N on Si's site near the interface of pseudomorphic Si0.75Ge0.25 on Si(001), 7.9 angstroms inside the Si₀.₇₅Ge₀.₂₅ from interface 1, at a site with 1 Ge and 3 Si bonds; HSE06 hybrid DFT (remark: one site in one model; this method missed its lab check); defect effective U parameter centered on charge state 0 0.42 eV
O atom in an interstitial position near the boundary between monoclinic ZrO₂(001) and amorphous SiO₂, host a-SiO₂, depth from interface 1: 4.1 Å, bonded neighbors: 2 Si at q = 0, 2 Si at q = -2; TASK (remark: one site in one model; includes a wider rearrangement of the stack; the defect moves or rebonds away from this site; not converged with the cell's size; its depth differs with its charge; the same calculation in HSE06 missed its lab check); defect effective U parameter centered on charge state -1 -1.00 eV
interstitial H near the interface of Si3N4 on Si(111), 0.6 Å into the amorphous Si3N4 from interface 1, bonded to 1 N at charge +1, bonded to 1 Si at charge -1; TASK (remark: one site in one model; its rebonding leaves an atom further out short of a bond; the same calculation in HSE06 missed its lab check); defect effective U parameter centered on charge state 0 -0.81 eV
interstitial H atom near the interface of a HfO₂ layer on Si(001), 0.1 Å into the amorphous HfO2 from interface 2, the lower (001) face of Si against HfO2, bonded to 2 Si at charge +1, bonded to 1 Si at charge -1; r2SCAN meta-GGA (remark: one site in one model; its rebonding leaves an atom further out short of a bond; the same calculation in HSE06 missed its lab check); defect effective U parameter centered on charge state 0 -0.35 eV
interstitial H near the a-ZrO₂/a-Al₂O₃ interface, amorphous ZrO₂ layer, 4.2 Å away from interface 2, bonded to 1 oxygen when the charge is +1 and to 2 zirconium when it is -2; HISS (remark: one site in one model; the H stays a proton, with its electrons on the stack's own atoms; the same calculation in HSE06 missed its lab check); defect effective U parameter centered on charge state 0 -2.25 eV; defect effective U parameter centered on charge state -1 2.51 eV
C_Si substitutional defect near the SiO₂-on-4H-SiC polar-face interfaces (model 3), 5.1 Å into amorphous SiO₂ from interface 1 (Si face, (0001), of 4H-SiC), site bonded to 4 O; HISS (remark: one site in one model; includes a wider rearrangement of the stack; its depth differs with its charge; the same calculation in HSE06 missed its lab check); defect effective U parameter centered on charge state -1 0.90 eV
O_i in a-InGaZnO₄ (quench rate 3 K/ps), at a site where it rests at charge 0 as a peroxide ion, with O bonded to In at 2.19 Å, In at 2.22 Å, Zn at 2.26 Å, and O bonded to Ga at 2.10 Å, Zn at 2.11 Å; HSE06 (relaxed in HSE06) (remark: a learned potential made the glass; not checked against measurements, and a related check on crystals missed; one site in one model); U_eff -0.35 eV
interstitial N atom near the interface of a Si₄O₅N₂ layer on Si(001), Δz = 1.5 Å into Si from interface 2, 3 Si bonded in the +1 state, 2 Si in the -1 state; HISS (remark: one site in one model; includes a wider rearrangement of the stack; its rebonding leaves an atom further out short of a bond; the defect moves or rebonds away from this site; the same calculation in HSE06 missed its lab check); defect effective U parameter centered on charge state 0 0.33 eV